DFT results

r²SCAN run on Hg2SiO4 [Fddd], neutral V_Hg defect, 28-site supercell finished: net spin moment of the cell = 2 μB, largest spin moment on one atom = 0.363 μB
GGA-PBE run on cubic boron arsenide [F-43m], neutral V_As defect, 32-site supercell finished: net spin moment of the cell = 1 μB, largest spin moment on one atom = 0.251 μB